Simulation summary

Q: What does RPBE give for the Σ5 (210)[001] symmetric tilt GB in CsCl-type RuAl with Mn on Ru sites (0.84 solutes per nm² of boundary) (remark: not checked against measurements)?
A: The segregation energy at the most favourable site relative to the corresponding bulk RuAl site, negative if bound is -0.59 eV.